## PtPdS2 (P4_2/m)
HSE06 with spin-orbit coupling results
calculated band gap: 0.82 eV

## ordered In0.25Al0.75S (P2/m)
r2SCAN+rVV10 results
net moment: 0.00 μB/atom

## cubic PbTiO3 (Pm-3m)
DFT-r2SCAN results
shear modulus: 103 GPa
Young's modulus: 263 GPa
experiment: PbTiO3 (P4mm): Young's modulus = 81 GPa (298 K)

## Pd3Se8 (P1)
DFT-r2SCAN results
density: 5.50 g/cm³
energy above competing phases: 9 meV/atom
cohesive energy: 3.21 eV/atom